{"formula": "Al6AsSb5", "sg": "P3m1", "xc": "PET-OMAD-S (machine-learned potential)", "shear modulus (Hill average) [GPa]": 30.00, "Young's modulus (Hill average) [GPa]": 75.73, "elastic constant C11 [GPa]": 97.94, "elastic constant C12 [GPa]": 32.20, "elastic constant C13 [GPa]": 28.22, "elastic constant C33 [GPa]": 104.5}